compound & system & method & remark & initial-state Zn 1s binding-energy shift (relative to its element's mean in the defect-free film) [eV] & initial-state Zn 1s binding-energy shift (relative to the same atom without the defect) [eV] \\
\hline
amorphous InGaZnO4 of low density (5.24 g/cm³) & Zn atom (bonded to 3 O; to 4 O without the defect; 2.92 Å from the defect) at an O vacancy holding one H (charge +1; as H on metal; the missing O was bonded to 1 In and 2 Zn; nearest metals Zn at 1.8 Å, In at 2.2 Å, Zn at 2.9 Å, Ga at 3.1 Å and Ga at 3.2 Å) & r²SCAN & not checked against measurements; a learned potential made the glass; without the cell's charged background, about 0.2 eV higher per unit of positive charge; with the core hole its sign may differ & 1.10 & 1.31 \\